Zr5ZnSb3 (P63/mcm)
functional: DFT (r2SCAN)
ratio of the DOS at EF to the average DOS on the fuller side: 0.60
avg. density of states g(E) (fuller side): 0.70 per eV per atom

W (Im-3m)
functional: DFT (r2SCAN)
ratio of the DOS at EF to the average DOS on the fuller side: 0.58
avg. density of states g(E) (fuller side): 0.65 per eV per atom